We ran HSE06 on r²SCAN geometries on an O atom (bonded to 2 In and 2 Zn; 2.44 Å from the defect) at an O vacancy (charge +2; the missing O was bonded to 2 In, 1 Ga and 1 Zn; nearest metals Zn at 2.2 Å, In at 2.5 Å, In at 2.6 Å, Ga at 3.0 Å and Ga at 3.3 Å) in a-InGaZnO4 (low density, 5.53 g/cc) (remark: such values missed their lab check; a learned potential made the glass; includes a lasting rearrangement of the glass) and found that its NQCC C_Q for ¹⁷O is 2.75 MHz.